Simulation summary

AcTlI, point defect V(I)⁰ in a sheet, 24-atom cell, chemical potentials of the pure elements by r²SCAN => defect formation energy 3.7 eV
CoPd2Al3 (101) surface (P4/mmm), 11.1 Å thin film by TM (remark: doubtful) => work function 4.3 eV